Sodium diffusing interstitially in NbN (P-6m2, No. 187) was studied in DFT-r2SCAN, where its net Bader charge of the Na atom in the transition state equals 0.75 e, its Na magnetic moment at the saddle point equals 0.04 μB, its V_rel (saddle point) equals 15.1 Å3, its closest Na-Nb contact in the saddle-point configuration equals 2.08 angstrom and its closest Na-N contact in the saddle-point configuration equals 2.25 angstrom. Na on Ta's site in TaC (Fm-3m) was studied in DFT-r2SCAN, where its QTAIM atomic charge q(Na) equals 0.80 e, its Na magnetic moment equals 0 μB, its defect relaxation volume equals 1.5 Å3 and its shortest sodium-carbon distance equals 2.31 angstrom.